When NaAlUO5 (C2/c) is calculated with HSE06, the calculated direct band gap is 3.92 eV, the calculated band gap with SOC is 3.51 eV and the calculated minimum vertical band gap in the presence of SOC is 3.52 eV.
When the calcium iron oxide Ca$_2$Fe$_2$O$_5$ (Fmmm) is calculated with r²SCAN+U, the calculated direct band gap is 2.14 eV.
When RbLuP$_2$S$_6$ (P$\bar{1}$) is calculated with HSE06, the calculated direct band gap is 3.72 eV and the calculated band gap with SOC is 3.64 eV.
We ran HSE06 on the magnesium manganese neptunium oxide Mg$_2$MnNpO$_8$ (Cmmm) and found that its calculated direct band gap is 0.53 eV and its calculated band gap with SOC is 0.50 eV.
When YH$_2$Br (P$\bar{3}$m1) is calculated with HSE06, the calculated direct band gap is 2.69 eV and the calculated band gap with SOC is 2.38 eV.
We ran HSE06 on the magnesium niobium oxide Mg$_2$Nb$_2$O$_7$ (P$\bar{1}$) and found that its calculated direct band gap is 5.02 eV and its calculated band gap with SOC is 4.99 eV.
We ran HSE06 on K$_2$NiTeO$_6$ (R3) and found that its calculated direct band gap is 3.15 eV and its calculated band gap with SOC is 3.06 eV.
When the calcium yttrium copper arsenide CaYCuAs$_2$ (P6$_3$mc) is calculated with HSE06, the calculated direct band gap is 1.44 eV, the calculated band gap with SOC is 0.19 eV and the calculated minimum vertical band gap in the presence of SOC is 1.36 eV.